Calculated properties

Within LAK on r2SCAN geometries, an O atom (bonded to 1 In, 2 Ga and 1 Zn at 1.86 to 2.37 Å) in amorphous InGaZnO4 (defect-free, quenched sample 4) (remark: such values missed their lab check; a learned potential made the glass; the sign means little, as η is near 1) is found to have a ¹⁷O quadrupolar coupling constant C_Q of 2.81 MHz.
Within HSE06-D3(BJ)//r2SCAN+rVV10, the reaction O-H* + Mo(NtBu)2(NMe2)2 → O-Mo(NtBu)2(NMe2)* + HNMe2 (Mo(NtBu)2(NMe2)2 = bis(tert-butylimido)bis(dimethylamido)molybdenum) on a-SiO₂ with a surface OH coverage of 4.1 per nm² (1.45 nm² surface unit cell) (remark: not checked against measurements; one patch of a glass that a learned potential made; the slab has a lower form) is found to have a ΔE_rxn (separated reactants → adsorbed products) of -2.22 eV, a net reaction energy with reactants and products at infinite separation of -1.62 eV and an energy of desorption of the volatile product of 0.60 eV.